Relaxed structures from a DFT study of Sb on Al's site at the Sb core of the 30° Shockley partial in AlSb (F-43m)

They can include metastable forms and reference structures, such as a clean host or a free molecule. Learned potentials proposed many of the starting structures, and made any amorphous part.

The defect in the dipole's cell (Al287Sb289, charge -1, net moment 1 μB), relaxed in r2SCAN:
576
Lattice="23.3494 -21.4254 1.0394 22.1577 21.4254 -0.9375 0 0 17.4789" pbc="T T T"
Sb 13.616 10.245 -0.395
Al 16.158 11.127 -0.261
Al 31.301 11.146 -0.335
Sb 18.742 6.683 -0.213
Sb 26.321 6.666 -0.182
Al 21.271 7.562 -0.178
Al 28.834 7.555 -0.242
Sb 21.238 10.236 -0.19
Sb 28.799 10.225 -0.246
Al 23.763 11.122 -0.185
Sb 16.18 13.809 -0.232
Al 18.719 14.693 -0.155
Al 26.283 14.686 -0.178
Al 26.396 3.994 -0.123
Sb 23.761 13.796 -0.143
Sb 18.776 17.369 -0.06
Sb 26.308 17.359 -0.088
Al 21.312 18.274 -0.031
Al 14.146 -3.176 0.228
Al 29.269 -3.125 0.252
Sb 31.913 -7.57 0.429
Al 11.694 -6.884 0.439
Sb 11.718 -4.258 0.391
Sb 34.462 -3.913 0.417
Al 34.444 -6.618 0.527
Sb 9.14 -7.626 0.642
Al 6.661 -3.155 0.786
Al 37.022 -3.066 0.911
Sb 6.794 -0.482 1.094
Al 4.317 0.444 1.107
Sb 44.852 -0.47 1.185
Al 42.367 0.448 1.241
Sb 37.189 -0.405 1.367
Sb 4.614 3.11 1.367
Al 7.188 3.929 1.482
Al 37.579 4.083 1.616
Sb 7.262 6.626 1.565
Sb 37.621 6.746 1.649
Sb 10.552 -0.742 1.732
Al 9.805 7.525 1.722
Sb 12.458 3.062 1.842
Sb 35.073 3.259 1.807
Al 32.591 7.618 1.798
Sb 32.575 10.276 1.821
Al 12.346 11.163 1.766
Sb 14.922 6.677 1.871
Sb 30.1 6.675 1.935
Sb 17.433 10.242 1.936
Al 27.543 11.119 1.948
Al 14.986 3.998 1.952
Al 30.163 4 2.002
Sb 22.541 6.671 2.013
Al 17.457 7.565 1.959
Al 25.06 7.557 2.004
Sb 25.024 10.23 1.995
Al 19.967 11.124 1.993
Sb 19.973 13.8 2.032
Sb 27.534 13.789 1.989
Sb 32.739 -0.458 2.117
Sb 20.096 3.114 2.059
Sb 27.659 3.102 2.067
Al 22.614 3.998 2.074
Al 22.501 14.688 2.051
Sb 22.538 17.363 2.144
Al 25.061 18.262 2.118
Sb 17.782 -0.456 2.221
Sb 25.305 -0.466 2.213
Al 12.886 0.427 2.156
Al 20.274 0.444 2.207
Al 27.814 0.429 2.178
Sb 20.398 -18.298 2.406
Al 22.923 -17.397 2.385
Sb 20.472 -7.578 2.447
Al 22.993 -6.695 2.442
Sb 15.395 -4.043 2.424
Sb 22.931 -4.021 2.359
Al 17.891 -3.13 2.356
Al 25.453 -3.138 2.375
Sb 22.997 -14.721 2.456
Al 17.976 -13.805 2.503
Al 25.53 -13.837 2.483
Sb 25.553 -11.159 2.496
Sb 17.979 -11.135 2.519
Al 20.497 -10.251 2.478
Sb 28.079 -7.609 2.514
Al 15.435 -6.714 2.502
Sb 30.564 -4.021 2.479
Al 10.424 -3.314 2.518
Al 33.088 -3.082 2.532
Al 12.95 -10.311 2.637
Al 28.093 -10.293 2.569
Sb 12.945 -7.661 2.636
Al 30.607 -6.7 2.588
Al 35.051 0.719 2.617
Sb 33.17 -11.199 2.703
Sb 35.714 -7.564 2.744
Al 7.886 -6.731 2.849
Sb 7.892 -4.064 2.933
Al 38.262 -6.705 2.982
Sb 38.317 -4.026 3.072
Al 40.878 -3.147 3.175
Sb 3.024 -0.484 3.236
Al 0.551 0.452 3.305
Sb 41.132 -0.478 3.41
Al 38.64 0.398 3.509
Sb 8.392 0.184 3.602
Sb 8.532 3.087 3.716
Sb 38.8 3.1 3.751
Sb 11.088 6.6 3.933
Al 36.37 7.62 3.856
Al 11.146 3.893 4.003
Al 33.872 4.181 4.003
Sb 33.833 6.821 3.992
Al 13.621 7.549 4.035
Sb 13.616 10.244 3.975
Al 31.314 11.142 4.026
Al 28.84 7.567 4.125
Sb 28.804 10.237 4.122
Al 16.156 11.134 4.111
Sb 16.172 13.817 4.142
Sb 16.284 3.116 4.171
Sb 31.43 3.105 4.174
Al 18.811 4.003 4.225
Al 26.393 3.994 4.245
Sb 18.74 6.677 4.157
Sb 26.327 6.668 4.187
Al 21.267 7.556 4.192
Sb 21.234 10.229 4.178
Al 23.758 11.114 4.184
Sb 23.753 13.784 4.224
Al 18.712 14.695 4.222
Al 26.271 14.672 4.189
Al 31.521 0.408 4.327
Sb 23.883 3.103 4.271
Sb 26.288 17.336 4.272
Sb 18.762 17.372 4.324
Al 21.299 18.276 4.348
Sb 14.001 -0.475 4.418
Sb 21.534 -0.456 4.404
Sb 29.022 -0.467 4.407
Al 16.488 0.449 4.369
Al 24.04 0.432 4.389
Al 21.66 -3.128 4.533
Sb 24.172 -18.3 4.564
Al 19.144 -17.401 4.605
Al 26.721 -17.409 4.605
Al 21.735 -13.827 4.644
Sb 24.262 -7.589 4.638
Al 19.209 -6.69 4.632
Sb 19.149 -4.017 4.554
Sb 26.733 -4.035 4.584
Al 14.116 -3.149 4.59
Al 29.257 -3.13 4.628
Sb 19.216 -14.721 4.673
Sb 26.794 -14.732 4.672
Sb 21.754 -11.15 4.663
Al 24.28 -10.265 4.672
Al 16.722 -10.249 4.713
Sb 16.697 -7.58 4.689
Al 26.792 -6.71 4.676
Al 29.354 -13.904 4.792
Sb 29.377 -11.203 4.767
Sb 14.214 -11.149 4.814
Sb 31.917 -7.575 4.796
Al 11.658 -6.747 4.8
Sb 11.637 -4.085 4.752
Sb 34.479 -3.915 4.781
Al 31.904 -10.274 4.865
Al 34.449 -6.622 4.893
Sb 9.144 -7.621 5.003
Al 6.62 -3.137 5.151
Al 35.108 0.718 5.232
Al 37.06 -3.103 5.261
Al 4.256 0.412 5.442
Sb 44.803 -0.467 5.581
Al 42.309 0.444 5.648
Sb 37.418 -0.476 5.72
Sb 4.632 3.076 5.739
Sb 6.665 -0.544 5.786
Sb 7.278 6.56 5.948
Al 7.237 3.83 5.964
Al 37.606 4.083 5.954
Sb 37.632 6.744 6.017
Sb 35.116 3.235 6.132
Al 9.806 7.517 6.091
Al 12.345 11.163 6.135
Sb 12.46 3.06 6.246
Sb 14.924 6.679 6.243
Al 32.586 7.637 6.203
Sb 32.572 10.295 6.207
Al 14.979 3.998 6.328
Al 30.154 4.009 6.339
Sb 30.096 6.685 6.305
Al 17.458 7.565 6.328
Sb 17.437 10.242 6.304
Al 27.54 11.116 6.319
Sb 10.189 -0.541 6.358
Sb 20.092 3.114 6.43
Sb 27.652 3.105 6.436
Al 22.612 3.995 6.446
Sb 22.539 6.669 6.384
Al 25.059 7.554 6.372
Sb 25.022 10.226 6.364
Al 19.97 11.123 6.361
Sb 19.979 13.798 6.4
Sb 27.528 13.783 6.356
Al 22.506 14.689 6.419
Sb 32.958 -0.397 6.47
Sb 22.549 17.363 6.511
Al 25.07 18.272 6.483
Sb 25.277 -0.469 6.601
Sb 17.746 -0.449 6.575
Al 12.654 0.386 6.554
Al 20.25 0.443 6.567
Al 27.775 0.431 6.576
Sb 22.927 -4.023 6.735
Al 17.871 -3.122 6.723
Al 25.448 -3.14 6.748
Sb 20.383 -18.301 6.778
Al 22.91 -17.397 6.753
Sb 22.992 -14.72 6.823
Al 25.523 -13.83 6.848
Sb 20.472 -7.577 6.822
Al 22.992 -6.696 6.814
Sb 15.369 -4.021 6.79
Sb 30.59 -3.999 6.842
Al 17.982 -13.802 6.87
Sb 25.555 -11.152 6.861
Sb 17.982 -11.132 6.892
Al 28.093 -10.277 6.922
Al 20.499 -10.25 6.851
Sb 28.089 -7.593 6.874
Al 15.422 -6.693 6.87
Al 10.343 -3.138 6.911
Al 33.12 -3.047 6.889
Al 12.937 -10.266 7
Sb 12.918 -7.603 6.982
Al 30.62 -6.683 6.952
Sb 33.169 -11.205 7.069
Sb 35.71 -7.563 7.116
Al 7.88 -6.741 7.209
Sb 7.872 -4.088 7.282
Al 38.256 -6.701 7.364
Sb 38.299 -4.019 7.47
Al 40.859 -3.137 7.559
Sb 3.013 -0.472 7.619
Al 0.549 0.456 7.675
Sb 41.045 -0.46 7.832
Al 38.543 0.473 7.966
Sb 38.784 3.147 8.135
Sb 8.612 3.017 8.189
Al 36.367 7.619 8.218
Al 33.87 4.059 8.346
Sb 11.112 6.657 8.308
Sb 33.858 6.731 8.348
Sb 13.628 10.266 8.345
Al 11.132 3.97 8.37
Al 13.64 7.577 8.404
Al 31.305 11.162 8.4
Al 8.963 0.337 8.535
Sb 16.281 3.118 8.544
Sb 31.395 3.132 8.531
Sb 18.74 6.681 8.528
Al 28.835 7.562 8.498
Sb 21.238 10.236 8.55
Sb 28.802 10.235 8.493
Al 16.168 11.14 8.479
Sb 16.186 13.818 8.509
Al 31.607 0.469 8.613
Sb 23.882 3.102 8.643
Al 18.806 4.005 8.597
Al 26.395 3.996 8.618
Sb 26.322 6.669 8.559
Al 21.268 7.56 8.562
Al 23.763 11.123 8.553
Sb 23.763 13.797 8.594
Al 18.724 14.698 8.588
Al 26.283 14.691 8.555
Sb 26.309 17.364 8.641
Sb 29.101 -0.457 8.74
Al 16.457 0.447 8.733
Sb 18.782 17.373 8.684
Al 21.318 18.277 8.716
Sb 13.963 -0.462 8.769
Sb 21.499 -0.457 8.776
Al 24.009 0.43 8.768
Sb 24.169 -18.295 8.925
Al 26.716 -17.403 8.948
Sb 19.132 -4.015 8.921
Sb 26.746 -4.028 8.949
Al 21.646 -3.129 8.903
Al 19.145 -17.395 8.982
Sb 19.217 -14.717 9.044
Sb 26.792 -14.725 9.029
Al 21.738 -13.826 9.015
Sb 21.76 -11.149 9.032
Al 24.285 -10.263 9.041
Sb 24.271 -7.587 9.005
Al 19.198 -6.688 9.001
Al 26.8 -6.705 9.041
Al 14.092 -3.129 8.965
Al 29.272 -3.125 8.99
Al 29.343 -13.867 9.121
Sb 29.371 -11.176 9.117
Al 16.712 -10.249 9.081
Sb 16.683 -7.577 9.055
Sb 11.605 -4.052 9.092
Sb 14.197 -11.137 9.174
Al 31.906 -10.269 9.228
Sb 31.915 -7.572 9.165
Al 11.646 -6.714 9.166
Sb 34.463 -3.914 9.155
Al 34.445 -6.619 9.266
Sb 9.139 -7.608 9.371
Al 6.663 -3.152 9.513
Al 37.023 -3.067 9.653
Sb 6.748 -0.477 9.793
Al 4.3 0.49 9.777
Sb 44.846 -0.469 9.956
Al 42.363 0.447 9.998
Sb 37.191 -0.407 10.112
Sb 4.646 3.146 10.091
Al 7.229 4.008 10.248
Sb 7.259 6.688 10.291
Al 37.581 4.08 10.354
Sb 37.625 6.741 10.385
Sb 35.074 3.259 10.547
Al 9.811 7.55 10.459
Al 32.593 7.627 10.536
Al 12.352 11.175 10.507
Sb 12.469 3.103 10.601
Sb 14.93 6.694 10.615
Sb 32.574 10.287 10.557
Al 14.99 4.016 10.703
Al 30.165 4.004 10.74
Sb 30.102 6.681 10.673
Al 17.464 7.574 10.701
Al 25.057 7.557 10.744
Sb 25.023 10.23 10.734
Sb 17.441 10.251 10.677
Al 19.974 11.133 10.733
Al 27.54 11.121 10.687
Sb 27.53 13.792 10.725
Sb 20.087 3.112 10.801
Sb 27.661 3.104 10.805
Al 22.608 3.995 10.816
Sb 22.537 6.669 10.754
Sb 19.986 13.809 10.773
Al 22.515 14.7 10.79
Sb 10.27 -0.489 10.86
Sb 25.31 -0.468 10.947
Sb 32.741 -0.457 10.855
Al 20.221 0.44 10.942
Al 27.818 0.431 10.914
Al 12.72 0.453 10.945
Sb 22.566 17.377 10.886
Al 25.094 18.288 10.854
Sb 17.708 -0.448 10.952
Sb 20.396 -18.298 11.145
Al 22.919 -17.395 11.12
Sb 22.933 -4.022 11.096
Al 17.857 -3.12 11.094
Al 25.455 -3.139 11.112
Sb 22.997 -14.719 11.193
Al 17.978 -13.806 11.241
Al 25.528 -13.833 11.215
Sb 25.554 -11.155 11.231
Al 20.5 -10.252 11.216
Sb 20.475 -7.579 11.183
Sb 28.079 -7.599 11.244
Al 15.414 -6.69 11.239
Al 22.996 -6.696 11.18
Sb 15.353 -4.019 11.157
Sb 30.566 -4.019 11.217
Sb 17.983 -11.135 11.254
Al 28.09 -10.279 11.288
Al 30.609 -6.697 11.324
Al 10.338 -3.133 11.265
Al 33.09 -3.081 11.27
Sb 33.176 -11.178 11.443
Al 12.93 -10.249 11.366
Sb 12.901 -7.577 11.352
Al 35.052 0.72 11.357
Sb 35.718 -7.554 11.484
Al 7.883 -6.74 11.579
Al 38.267 -6.7 11.724
Sb 7.882 -4.081 11.657
Sb 38.321 -4.021 11.815
Al 40.883 -3.145 11.918
Sb 3.105 -0.453 11.979
Al 8.074 0.435 12.021
Al 0.604 0.451 12.053
Sb 41.133 -0.477 12.165
Al 38.641 0.398 12.256
Sb 8.482 3.081 12.441
Sb 38.802 3.1 12.49
Al 36.368 7.626 12.58
Al 11.074 3.908 12.713
Al 33.872 4.184 12.741
Sb 11.082 6.615 12.676
Sb 33.833 6.823 12.728
Sb 13.619 10.25 12.717
Al 13.617 7.554 12.775
Al 31.317 11.142 12.766
Sb 16.28 3.114 12.916
Sb 31.431 3.106 12.911
Sb 18.739 6.677 12.899
Sb 26.328 6.669 12.925
Al 21.268 7.56 12.933
Al 28.841 7.568 12.863
Sb 21.239 10.235 12.918
Sb 28.805 10.239 12.86
Al 16.159 11.137 12.851
Al 23.764 11.124 12.923
Sb 16.178 13.821 12.882
Al 26.29 14.693 12.928
Sb 23.884 3.102 13.008
Al 18.808 4.002 12.971
Al 26.394 3.994 12.983
Sb 23.768 13.8 12.964
Al 18.719 14.7 12.962
Sb 26.327 17.37 13.016
Sb 21.533 -0.458 13.118
Sb 29.024 -0.468 13.143
Al 16.433 0.444 13.127
Al 24.04 0.43 13.116
Al 31.522 0.409 13.064
Sb 18.775 17.376 13.064
Al 21.315 18.281 13.086
Sb 13.921 -0.47 13.185
Sb 24.175 -18.294 13.295
Al 19.146 -17.401 13.345
Al 26.719 -17.396 13.319
Sb 19.144 -4.019 13.276
Sb 26.736 -4.037 13.321
Al 14.092 -3.14 13.345
Al 21.657 -3.13 13.265
Sb 19.219 -14.722 13.411
Sb 26.793 -14.718 13.404
Al 21.739 -13.828 13.384
Sb 21.758 -11.151 13.401
Al 24.284 -10.266 13.411
Al 16.722 -10.249 13.444
Sb 16.694 -7.581 13.411
Sb 24.265 -7.59 13.376
Al 19.207 -6.691 13.363
Al 26.796 -6.712 13.414
Al 29.259 -3.13 13.367
Al 29.335 -13.835 13.499
Sb 29.368 -11.151 13.495
Sb 14.21 -11.14 13.521
Sb 31.919 -7.562 13.536
Al 11.632 -6.686 13.544
Sb 11.579 -3.999 13.486
Sb 34.48 -3.91 13.521
Al 31.907 -10.257 13.602
Al 34.452 -6.615 13.633
Sb 9.14 -7.619 13.74
Al 6.691 -3.164 13.896
Al 37.06 -3.1 14.002
Al 35.104 0.721 13.972
Sb 6.861 -0.493 14.185
Al 4.377 0.455 14.183
Sb 44.839 -0.463 14.323
Al 42.335 0.446 14.391
Sb 37.412 -0.473 14.462
Sb 4.633 3.126 14.466
Al 7.194 4.003 14.595
Al 37.606 4.086 14.689
Sb 7.254 6.683 14.657
Sb 37.631 6.747 14.744
Al 9.805 7.543 14.826
Sb 35.116 3.238 14.871
Al 32.586 7.633 14.941
Sb 32.571 10.29 14.946
Al 12.348 11.172 14.876
Sb 12.421 3.055 14.962
Sb 14.913 6.667 14.984
Sb 30.095 6.682 15.042
Sb 17.434 10.238 15.043
Al 14.963 3.983 15.066
Al 30.154 4.007 15.077
Sb 22.541 6.669 15.122
Al 17.451 7.559 15.068
Al 25.06 7.554 15.11
Sb 25.02 10.225 15.103
Al 19.969 11.123 15.101
Al 27.538 11.11 15.058
Sb 19.985 13.799 15.139
Sb 27.522 13.777 15.1
Sb 32.955 -0.395 15.211
Sb 20.099 3.112 15.169
Sb 27.652 3.103 15.174
Al 22.617 3.996 15.185
Al 22.513 14.694 15.158
Al 25.091 18.279 15.226
Sb 17.785 -0.459 15.279
Sb 25.278 -0.473 15.331
Al 20.279 0.442 15.287
Al 27.775 0.429 15.312
Sb 22.565 17.37 15.25
Al 12.716 0.418 15.405
Sb 20.39 -18.298 15.517
Al 22.919 -17.398 15.491
Sb 15.383 -4.042 15.511
Sb 22.928 -4.025 15.467
Al 17.882 -3.13 15.453
Al 25.449 -3.143 15.484
Sb 22.996 -14.72 15.565
Al 17.983 -13.802 15.606
Al 25.527 -13.83 15.589
Sb 25.555 -11.151 15.604
Sb 17.983 -11.133 15.624
Al 20.5 -10.251 15.587
Sb 20.473 -7.579 15.554
Sb 28.087 -7.588 15.62
Al 15.43 -6.713 15.601
Al 22.993 -6.698 15.551
Sb 30.59 -3.996 15.584
Al 33.12 -3.045 15.629
Al 12.941 -10.29 15.715
Al 28.092 -10.271 15.671
Sb 12.928 -7.633 15.678
Al 30.62 -6.68 15.695
Sb 33.173 -11.185 15.812
Al 10.389 -3.321 15.795
Sb 35.713 -7.556 15.856
Al 7.877 -6.772 15.954
Al 38.259 -6.697 16.103
Sb 7.873 -4.117 16.051
Sb 38.301 -4.016 16.209
Al 40.86 -3.134 16.294
Sb 10.434 -0.703 16.313
Sb 3.112 -0.465 16.347
Al 0.619 0.449 16.405
Al 8.045 0.441 16.419
Sb 41.045 -0.456 16.561
Al 38.543 0.479 16.702
Sb 8.49 3.077 16.781
Sb 38.785 3.154 16.873
Sb 11.08 6.613 17.043
Al 36.37 7.609 16.95
Al 11.082 3.909 17.088
Al 33.868 4.057 17.085
Sb 33.858 6.727 17.087
Al 13.615 7.55 17.143
Sb 16.292 3.113 17.277
Sb 31.393 3.131 17.271
Al 18.815 4.01 17.333
Al 31.602 0.468 17.354
Sb 23.886 3.101 17.381
Sb 14.147 -0.493 17.497
Sb 21.516 -0.459 17.505
Sb 29.095 -0.458 17.48
Al 24.021 0.428 17.502
Al 16.6 0.453 17.469
Al 21.655 -3.131 17.638
Sb 24.174 -18.298 17.666
Al 19.149 -17.394 17.721
Al 26.715 -17.403 17.693
Sb 24.268 -7.587 17.747
Al 19.204 -6.694 17.736
Sb 19.144 -4.021 17.652
Sb 26.743 -4.03 17.691
Sb 19.216 -14.715 17.784
Sb 26.793 -14.726 17.776
Al 21.739 -13.826 17.756
Sb 21.758 -11.148 17.772
Al 16.716 -10.26 17.816
Al 24.285 -10.264 17.784
Sb 16.691 -7.59 17.787
Al 26.799 -6.708 17.788
Al 29.341 -13.863 17.882
Sb 14.201 -11.151 17.898
Sb 29.37 -11.174 17.872
Al 31.905 -10.267 17.973
